BiGaIr2S6 (No. 11), Sn_Bi center, in the growth regime where the defect forms most readily
functional: r2SCAN with HSE06 band edges
formation energy at the VBM for charge state 0: 0.77 eV
formation energy at the VBM for charge state -1: 0.91 eV